Calculations on a single Br atom inserted into amorphous Ta2N (mean over cells) with r2SCAN meta-GGA (remark: not checked against measurements; a cell of the glass isn't fully settled; the settled glass's own saddles weren't calculated, which makes the barrier unsure; a most stable site has a host atom moved to another place, and a lower one may have been missed; an unconverged hop may be higher; a site's energy may be too low, if the glass itself settled; a learned potential made the glass) yield a zero-point energy correction to the activation energy for diffusion of 0.00 eV.
With r2SCAN meta-GGA, we obtain for a single F atom inserted into amorphous W4N (mean over cells) (remark: not checked against measurements; a most stable site has a host atom moved to another place, and a lower one may have been missed; an unconverged hop may be higher; the glass itself settled at a site, which makes this unsure; a cell of the glass isn't fully settled; the settled glass's own saddles weren't calculated, which makes the barrier unsure; a learned potential made the glass) a zero-point energy correction to the activation energy for diffusion of -0.01 eV.